Computed values

amorphous phase of InGaZnO4 (3 K/ps quench), O atom (bonded to 2 Ga and 1 Zn at 1.83 to 1.99 Å), pristine structure from quench run 3; DFT-r2SCAN (remark: such values missed their lab check; a learned potential made the glass); electric quadrupole coupling constant C_Q of the O-17 nucleus 3.91 MHz; quadrupolar asymmetry 0.29